Q: What does r²SCAN+rVV10 give for a C atom (bonded to 3 H and O; one of 3 alike) of intact adsorbed Si(nPr)(OMe)3 on OH-terminated m-HfO2(-111) (terminal OH: 2.3 nm⁻², bridging OH: 2.3 nm⁻²) (coverage 0.76 per nm²)?
A: The C–H bond length is 1.09 Å, the C–O bond length is 1.43 Å and the height above the topmost non-hydrogen atom of the adsorbate-free surface is 1.5 Å.

Q: What does r²SCAN+rVV10 give for a C atom (bonded to 3 H and C; one of 2 alike) of intact adsorbed Ru(EtCp)2 on clean (-111) face of ZrO2 in the monoclinic phase (coverage 0.75 per nm²)?
A: The C–H bond length is 1.09 Å, the d_C-C is 1.53 Å and the height above the topmost non-hydrogen atom of the adsorbate-free surface is 2.7 Å.

Task: estimate the r²SCAN+rVV10 result for a C atom (in C5H8O2; bonded to 3 H and C; one of 2 alike) of reacted acetylacetone (enol) (turned into C6H11O2 (with CH3 from the slab, on Si)) on α-cristobalite SiO2(101) with 4.9 Si-CH3 per nm² (coverage 0.61 per nm²) (remark: other products may be lower).
Answer: C–H bond length 1.09 Å, d_C-C 1.52 Å and height above the topmost non-hydrogen atom of the adsorbate-free surface 0.8 Å

Task: estimate the r²SCAN+rVV10 result for a C atom (bonded to H and 2 N; C-N 1.33 to 1.35 Å) of intact adsorbed 1,2,4-triazole on Ru(0001) with one fcc-bound H atom per top-layer Ru atom (coverage 0.99 per nm²).
Answer: C–H bond length 1.08 Å and height above the topmost non-hydrogen atom of the adsorbate-free surface 3.4 Å

Task: estimate the r²SCAN+rVV10 result for a C atom (bonded to H and 2 C; C-C 1.38 to 1.40 Å; one of 2 alike) of gaseous benzaldehyde (isolated molecule).
Answer: C–H bond length 1.08 Å

Task: estimate the r²SCAN+rVV10 result for a C atom (bonded to 3 H and N) of intact adsorbed HNEtMe on clean NiSi(010) slab (Miller indices referred to the Pnma cell with b shortest) (coverage 0.89 per nm²) (remark: the thin slab distorts; the surface is metastable, as it has a lower form).
Answer: C–H bond length 1.09 Å, C–N bond length 1.48 Å and height above the topmost non-hydrogen atom of the adsorbate-free surface 2.7 Å

Q: What does r²SCAN+rVV10 give for a C atom (in a molecule with no bond to the surface; bonded to 3 H and N; one of 3 alike) of intact adsorbed NMe3 on TiN(111) covered by 2/3 ML O + 1/3 ML OH, both on the N sites that continue the bulk lattice (coverage 1.08 per nm²) (remark: an idealized termination)?
A: The C–H bond length is 1.09 Å, the C–N bond length is 1.47 Å and the height above the topmost non-hydrogen atom of the adsorbate-free surface is 2.8 Å.

Task: estimate the r²SCAN+rVV10 result for a C atom (bonded to 2 H, O and C) of intact adsorbed EtOH on clean InP(110) slab (coverage 0.68 per nm²).
Answer: C–H bond length 1.09 Å, C–O bond length 1.45 Å, d_C-C 1.50 Å and height above the topmost non-hydrogen atom of the adsorbate-free surface 2.4 Å

Task: estimate the r²SCAN+rVV10 result for a C atom (in C12H33HfN4; bonded to 3 H and C; 1.1 Å above the adsorbate-free surface's top heavy atom) of reacted Hf(NEtMe)4 (turned into C12H33HfN4 (with H from the slab, on O)) on amorphous Al2O3 with 7.2 OH groups/nm² (coverage 0.45 per nm²) (remark: one small patch, and a learned potential made the glass; the surface is metastable, as it has a lower form; other products may be lower).
Answer: C–H bond length 1.09 Å and d_C-C 1.52 Å

Q: What does r²SCAN+rVV10 give for a C atom (bonded to 3 H and N; one of 2 alike) of intact adsorbed HNMe2 on Si(100)-(2×1), with one F on each dimer atom (coverage 0.85 per nm²)?
A: The C–H bond length is 1.09 Å, the C–N bond length is 1.49 Å and the height above the topmost non-hydrogen atom of the adsorbate-free surface is 0.4 Å.

Task: estimate the r²SCAN+rVV10 result for a C atom (bonded to H and 2 C, and to Rh of the surface; one of 2 alike) of intact adsorbed pyrrole on clean Rh(111) (coverage 1.01 per nm²).
Answer: C–H bond length 1.08 Å, shortest C–C bond length 1.43 Å, maximum bond distance r_max(C–C) 1.47 Å, carbon–rhodium bond distance to the surface 2.16 Å and height above the topmost non-hydrogen atom of the adsorbate-free surface 2.2 Å

Task: estimate the r²SCAN+rVV10 result for a C atom (in C2H5S; bonded to 2 H, C and S) of reacted EtSH (split into C2H5S (on Al) and H (on N)) on clean AlN(10-10) slab (coverage 1.08 per nm²) (remark: other products may be lower).
Answer: C–H bond length 1.09 Å, d_C-C 1.52 Å, C–S bond length 1.84 Å and height above the topmost non-hydrogen atom of the adsorbate-free surface 2.8 Å